Simulation summary

Task: estimate the r²SCAN+SOC result for orthorhombic HfNb₁₁ (010) [Cmmm, no. 65] (7.0 Å film).
Answer: work function Φ 4.69 eV

Task: estimate the HSE06 hybrid DFT result for CaZrIr2 [P4/mmm].
Answer: density of states within about 0.2 eV of the Fermi energy 0.295 states/eV per atom and ⟨v_F⟩ 7.132 10⁵ m/s

Q: What does PET-OMat-S (machine-learned potential) give for tetragonal VMoRu [P4/nmm, no. 129]?
A: The formation enthalpy is -0.10 eV atom⁻¹.

Task: estimate the r²SCAN+D3(BJ) result for a nanosheet of monoclinic Pt₄S₃Se₅ [Cm, no. 8] (2 layers) (remark: doubtful).
Answer: electron affinity χ 4.29 eV

Q: What does HLE17 give for tetragonal RbAuS₂ [P4/mbm, no. 127]?
A: The calculated energy gap is 1.54 eV.

Task: estimate the MACE-MPA-0 (machine-learned potential) result for Hf4Mn2Fe3Co3 [P-1].
Answer: cell volume per atom 14.0 Å³/atom

Q: What does DFT-LDA give for the (10-10) surface of Ba2TiMnSe6 [P-3m1] (18.0 Å film) (remark: not the ground state)?
A: The magnetic moment per atom is 0.28 μB/atom.

Task: estimate the r2SCAN meta-GGA result for hexagonal Li₂ZnSi (0001) [P6₃/mmc, no. 194] (4.1 Å film).
Answer: electron affinity χ 1.69 eV